Simulation summary

Formula & Case & Functional & Principal ¹³C hyperfine value (smallest in size) [MHz] & Principal ¹³C hyperfine value (middle in size) [MHz] & Principal ¹³C hyperfine value (largest in size) [MHz] & Core-polarization part of the isotropic ¹³C hyperfine coupling [MHz] \\
\hline
4H-carborundum & nitrogen interstitial, 4H polytype, charge +2, spin 1/2, about Cs symmetry, nucleus: C with 4 Si at 1.84 to 1.90 Å, 3.66 Å from the atom with the most spin, mean of 4 alike & DFT-HSE06 & 5.20 & 5.23 & 13.5 & -2.59 \\